DFT results

According to r2SCAN+SOC, Au2TiZn2(001) (Cmcm) (4.3 Å slab) has a surface energy γ of 1.1 J/m2.
According to DFT-HSE06, BiBr2CdCl4Rb (C2) has a V/N of 36 Å3/atom.
At the DFT-PBEsol level, Pb_In (next to 4 P) in AsGa2In2P3 (Cm) (site fraction 1/8) shows an energy of substitution of 1.5 eV.
According to DFT-PBEsol, FeTi2O5 (P-1) has a largest atomic spin magnetic moment of 3.382 Bohr magnetons.
At the r2SCAN+rVV10 level, Pb substituting for Tl in LaPdTl (P31m) (1 in 9) shows a mean density of states in a window of roughly ±0.4 eV centred on E_F of 0.585 states/eV per atom.
At the RS-DDH level, V_O (q = 0) (site 2 of 4) in B2Ba2ClO6Y (P21/m) (48-atom host supercell) shows a calculated largest energy gap near the Fermi level of 4.501 eV and a calculated energy gap between occupied and unoccupied states of 4.501 eV.
At the DFT-PBEsol level, CoSiZr2(010) (Pmc21) (10.6 Å slab) shows an E_vac − E_F of 3.8 eV.
At the TASK level, the (100) surface of ZrTaAg (P4/nmm) (5.1 Å film) shows an E_vac − E_F of 3.0 eV.
At the DFT-HSE06 level, Pb_Te (q = 0) (next to 6 Pb) in Pb4SnTe6Zn (P1) (36-atom host supercell) shows a calculated energy gap between occupied and unoccupied states of 0.000 eV.
At the DFT-r2SCAN level, Zn_Al in hcp Al (P63/mmc) (site fraction 1/48) shows a mean density of states in a window of roughly ±0.4 eV centred on E_F of 0.393 states/eV per atom.
According to DFT-r2SCAN, V_Au (q = 0) (site 3 of 3) in AgAu3Cs4 (Pmm2) (32-atom host supercell, chemical potentials taken from the elemental phases) has a formation energy E_f of 0.7 eV.
At the DFT-r2SCAN level, B_Be in AsBePSn (Cc) (site fraction 1/8) shows an energy of substitution of 1.8 eV.
At the DFT-PBEsol level, As2CaO8Sr2 (R-3m) shows a ΔH_f of -2.3 eV per atom.
At the DFT-r2SCAN level, NiSi2YZn(100) (I-4m2) (5.9 Å slab) shows an avg. NN distance r_NN of 2.472 Å, a vertical distance between the film's topmost and bottommost nuclei of 4.407 Å and a separation of the closest pair of atoms of 2.304 Å.
According to SCAN+rVV10, Hg2S2SeSn4Te3 (Pm) (remark: doubtful: it includes the strain energy of another functional's geometry) has a ΔH_f of -0.2 eV per atom.
According to PBEsol+DMFT, Al_Mo (site 2 of 3) in Mo3Se3Te5V (P3m1) (site fraction 1/9) has a largest local d moment surviving at long times in the paramagnet of 0.832 Bohr magnetons and a maximum equal-time d-shell moment of 2.008 Bohr magnetons.
At the r2SCAN+SOC level, Ni_Pt (site 1 of 2) in Cu3Pt4 (I4/mmm) (site fraction 1/20) shows a mean density of states in a window of roughly ±0.4 eV centred on E_F of 0.834 states/eV per atom.
According to DFT (LDA), Mg3Pd(11-20) (P63/mmc) (11.5 Å slab) has an E_vac − E_F of 4.0 eV.
At the HISS level, AuBr3K(100) (C2/m) (16.2 Å slab) shows a calculated E_g (direct) of 1.399 eV.
At the DFT-HSE06 level, Sc_Y (q = 0) (site 2 of 3) in Sb8Sc3Y5 (R-3m) (32-atom host supercell) shows a calculated energy gap between occupied and unoccupied states of 0.000 eV.
At the DFT-PBEsol level, Ga substituting for Si (4-fold site) in Sr2Pd4CuSi3 (P-4m2) (1 in 12) shows an energy of substitution of 0.0 eV.
At the DFT-HSE06 level, AlNbRhRu(110) (P4mm) (8.5 Å slab) (remark: doubtful: it includes the strain energy of another functional's geometry) shows a surface energy γ of 2.2 J/m2.
At the DFT-HSE06 level, ordered Hf0.125Ti0.875N (C2/m) shows a mean density of states in a window of roughly ±0.4 eV centred on E_F of 0.334 states/eV per atom.
At the DFT-r2SCAN level, Ag3GaSr3Zn7 (P1) (near configuration) shows a unit cell dimension a of 8.516 Å, a lattice parameter b of 8.633 Å, a cell parameter along the c axis of 8.976 Å and a closest separation of the Ga atom pair of 2.624 Å.